Calculated properties

The (11-20) surface of CdZnSe2 (R3m) (4.1 Å film) was studied in r²SCAN, where its E_vac − E_CBM equals 3.6 eV.

Within r²SCAN, a (010) film of SrSn2Se3 (about 11 Å thick (on the ordered crystal's own axes), with S for the outermost Se) (remark: doubtful: this method may have relaxed the cell to another structure than the given one) is found to have an ionisation energy of 4.7 eV.

A neutral Ru-site vacancy (13-fold site) in WRu3Si2 (tungsten ruthenium silicide) (P4/mmm) (24-atom simulation cell, with respect to the elemental phases) was studied in PBEsol (remark: doubtful), where its defect formation energy equals 2.7 eV.

MgZn6S7 (magnesium zinc sulfide) (R3m) was studied in HSE06, where its calculated largest eigenvalue gap in the neighborhood of the Fermi level equals 3.458 eV and its calculated energy separation between the highest filled and lowest empty states equals 3.458 eV.